Simulation summary

Ta3N5 [Cmcm] by HISS+SOC -> calculated min. direct gap 3.063 eV
ScHfIrAg [F-43m], on the lattice of ScHfIrRh by r²SCAN -> EPC constant λ 0.645, electronic mean free path ℓ at 300 K 3.265 nm
AlGa3In2As6 [P3m1, No. 156] by r²SCAN -> cell volume per atom 24.6 Å³/atom
Ni3CuSi2 [P6/mmm] by GGA-PBEsol -> basal-plane ρλ 16.61 10⁻¹⁶ Ω m², out-of-plane (c-axis) ρλ product 6.911 10⁻¹⁶ Ω m², polycrystalline Poisson's ratio ν (Hill average) 0.290, longitudinal sound speed in the polycrystalline material 6.674 km/s, polycrystalline shear wave velocity 3.629 km/s, Debye temperature from elastic constants 518.0 K
GaNiCaSr [R3m, No. 160] by SevenNet-l3i5 (machine-learned potential) -> Voigt–Reuss–Hill shear modulus 6.89 GPa, Young's modulus (Voigt–Reuss–Hill average) 17.56 GPa, second-order elastic constant C11 29.12 GPa, second-order elastic constant C12 14.17 GPa, second-order elastic constant C13 3.52 GPa, second-order elastic constant C33 21.30 GPa
PdRbKO2 [C2/m, No. 12] by GGA-PBEsol -> lowest Γ-point phonon frequency excluding acoustic modes (imaginary reported as negative) 74.00 cm⁻¹
AuSn [P2/m] by rev-vdW-DF2 -> calculated E_g 0.00 eV; vs expt.: AuSn (B8_1, P63/mmc): band gap = 0 eV (a metal, no gap)
Al4Ga3InSr2Ba2 [I4mm, No. 107] by optB86b-vdW -> electronic density of states near the Fermi level (within about 0.4 eV) 0.378 states/eV per atom
SrScPt2Zn [F222] by r²SCAN -> electronic density of states near the Fermi level (within about 0.4 eV) 0.524 states/eV per atom
Al2GaAs3 [C222, No. 21], on the lattice of GaAl2P3 by B3PW91 -> calculated E_g 2.33 eV
In2Al3As3Bi2 [Imm2, No. 44] by HSE -> calculated E_g 0.22 eV
Al2O3 (alumina) [C2/m, No. 12] by r²SCAN -> lowest Γ-point phonon frequency excluding acoustic modes (imaginary reported as negative) -105.4 cm⁻¹, average high-frequency dielectric constant 3.040, directionally averaged long-wavelength refractive index 1.744; vs expt.: Al2O3 (phase not stated): electronic permittivity = 3.1; Al2O3 (sapphire, R-3c): refractive index = 1.7 (approximate)
Al5CuTa2 [P4/mmm, No. 123] by PET-OMAD-S (machine-learned potential) (remark: without LO-TO splitting) -> highest phonon wavenumber at q = 0 (without LO–TO splitting) 346 cm⁻¹
GaCuNi2 [I4/mmm, No. 139] by PET-OMat-S (machine-learned potential) -> cell volume per atom 11.7 Å³/atom
PbCo2La2Si [P4mm, No. 99] by MACE-MPA-0 (machine-learned potential) -> bulk modulus 59 GPa
Li2RbCsCl4 [Amm2, No. 38] by r²SCAN -> m_e* 0.45 mₑ